DFT results

crystal  method  zero-point renormalisation (ZPR) of the bandgap using r2SCAN phonons [meV]  band gap renormalization at room temperature relative to the static lattice (r2SCAN phonons) [meV]  dE_g/dT near 300 K (r2SCAN phonons) [meV/K]
B1 strontium oxide  r2SCAN's harmonic phonons, and in part a learned potential's expansion of a structure that it relaxed and DFT didn't  -352  -397  -0.379